Simulation summary

Within optB88-vdW//rev-vdW-DF2, the reaction Al(acac)Cl* → AlCl* + acac* on Al/Sc-terminated Al3Sc(111) (acac: acetylacetonate) (remark: the same calculation in rev-vdW-DF2 missed its lab check; DFT didn't follow the whole path) is found to have an activation energy from the adsorbed reactant of 0.69 eV.